First-principles data

| Compound | Space group | System | Theory | Result |
|---|---|---|---|---|
| La4PtAgAu2 intermetallic | #166 | - | r2SCAN | principal EFG component V_zz at the Ag site -3.79 ×10²¹ V/m²; electric field gradient asymmetry η at the silver nucleus 0.00 |
| Br3Cl | P-1 | - | r²SCAN+rVV10 | energy spacing of the two uppermost valence bands 0.10 eV |
| TiFeSi | Pnma | - | r2SCAN | closest Fe–Si contact distance 2.34 angstrom; closest Ti–Si contact distance 2.56 angstrom |
| C5H13KN2O9P2 | #2 | - | r²SCAN+rVV10 | energy above hull (E_hull) 177 meV per atom; cohesive energy E_c 4.48 eV/atom; density 1.92 g/cc |
| CH3LaO7S | #78 | - | r²SCAN+rVV10 | stiffness coefficient c16 1.8 GPa |
| Mg8AuSn2 intermetallic | #71 | - | r2SCAN | real dielectric function ε_1(633 nm) -14; imaginary permittivity ε″ at 633 nm 48 |
| YTi2Pd9 intermetallic | #123 | - | r2SCAN | λ_dip (reflectance) 480 nm; reflectance at the local minimum of the reflection spectrum 53 % |
| C10H14N2O5 | #1 | - | r²SCAN+rVV10 | a-axis hole effective mass 2.7 m_e; m_h* at 8° from [01−1] 45 m_e |
| YMn2Ga5 | I4/mmm | - | r2SCAN | largest spin magnetic moment in an atom-centered sphere 3.47 μ_B |
| Rb3ScNp2O9 | P-3m1 | - | HSE06 | calculated smallest direct band-gap energy E_g,dir 3.45 eV |
| Ca5Zn2Ga intermetallic | #140 | - | r2SCAN | Ga local moment -0.09 μ_B |
| K3RuCl6 (potassium ruthenium chloride) | #14 | - | r²SCAN+rVV10 | saturation magnetisation μ_0M_s 0.043 T |
| RaSr3Co4O12 (radium strontium cobalt oxide) | #1 | - | r²SCAN+U shifted to the HSE06 gap | refractive index (589 nm, 21° from c) 2.37; RI at 589 nm (vibration direction 17° from b) 2.38; principal refractive index at 589 nm (10° from a) 2.75 |
| C13H12Br2N4OPb | #2 | - | r2SCAN | r2SCAN band gap without spin-orbit coupling 2.30 eV |
| NbCo5Al4 intermetallic | #123 | - | r2SCAN | calculated band-gap energy 0.00 eV |
| Sc4C2BiP | #187 | - | r2SCAN | compression modulus 100 GPa |
| BaMgO2 (barium magnesium oxide) | #152 | - | r2SCAN | Pugh's ratio B/G 2.03; longitudinal speed of sound 5.50 km/s; speed of sound (transverse waves) 3.00 km/s; Debye-averaged speed of sound 3.35 km/s; T_D 388 K; κ_ph,min 0.97 W m⁻¹ K⁻¹ |
| V2MoB4 | Immm | - | r2SCAN | bandwidth of hyperbolic dispersion 0.00 eV; avg. Im ε_inter for λ from 800 to 2500 nm 42 |
| 2H-molybdenum sulfide selenide | - | - | r²SCAN+rVV10 shifted to the HSE06 gap | calculated onset energy in excess of the band gap E_g 0.60 eV; direct optical absorption onset E_onset at 10 μm⁻¹ 2.08 eV; ideal solar conversion efficiency of a 0.5 micron thick PV cell without phonon-assisted absorption 14.8 % |
| LuCrOS2 | C2/m | - | HSE06 | calculated smallest direct band-gap energy E_g,dir 1.99 eV |
| BaPdZrS3 (barium palladium zirconium sulfide) | #11 | - | HSE06 + spin-orbit coupling | electron band mass 0.46 m_e |
| ScTiNb | P4/nmm | - | r2SCAN | ρλ along the worst axis 53.9 ×10⁻¹⁶ Ω m² |
| EuCoO3 perovskite | - | - | r²SCAN+U | density-of-states mass of conduction electrons 5.3 m_e; electron effective density of states (Nc) at room temperature 3.1e+20 per cm³; energy offset of the next same-spin conduction band 0.00 eV; energy offset to the CBM of the other spin channel 1.10 eV; hole eff. mass 3.3 m_e; density of states effective mass of holes 2.5 m_e |
| Cs3CaSn2Br9 (cesium calcium tin bromide) | #164 | 119Sn nuclear gamma resonance (NGR) spectrum | r²SCAN+rVV10 | Sn Mössbauer isomer shift with respect to CaSnO3 or SnO2 4.16 mm/s; quadrupole splitting ΔE_Q of Sn 0.00 mm/s; principal EFG component V_zz at the Sn site 0.052 ×10²¹ V/m²; electric field gradient asymmetry η at the tin nucleus 0.00 |
| GaMoO4F | #129 | - | r2SCAN | energy spacing of the two uppermost valence bands 0.44 eV |
| Cs2RhBr5 (cesium rhodium bromide) | #107 | - | r²SCAN+rVV10 | ΔH_f -1.25 eV/atom |
| Ca3Zn4P2 (calcium zinc phosphide) | #189 | - | r2SCAN | real dielectric function ε_1(633 nm) 11; imaginary permittivity ε″ at 633 nm 15 |
| Co2Pt intermetallic | #139 | - | r2SCAN | saturation magnetisation μ_0M_s 1.31 T; electron spin polarisation at ε_F -63 % |
| Ti2Nb3Al4 intermetallic | #12 | - | r2SCAN | R(450 nm) 52 %; R(550 nm) 53 %; R(633 nm) 56 %; R(650 nm) 56 % |
| Hf2MnCo5B2 (hafnium manganese cobalt boride) | #127 | - | r2SCAN | Drude plasma frequency 2.63 eV; Fermi velocity v_F (rms) 3.27 ×10⁵ m/s; ρ·λ 25.5 ×10⁻¹⁶ Ω m²; minimum plasma energy ħω_p 1.92 eV; max. plasma freq. 3.65 eV; resistivity–mean free path product along the best axis 14.7 ×10⁻¹⁶ Ω m² |
| Pd(O2)Cl2 | P-1 | - | r²SCAN+rVV10 | energy separation to the next valence band of the same spin 0.05 eV |
| Nb4MoSe10 (niobium molybdenum selenide) | #160 | - | r²SCAN+rVV10 | principal EFG component V_zz at the Mo site -8.49 ×10²¹ V/m²; electric field gradient asymmetry η at the molybdenum nucleus 0.00; magnitude of the Mo quadrupole coupling constant 4.51 MHz; highest-frequency Mo NQR line 1.35 MHz |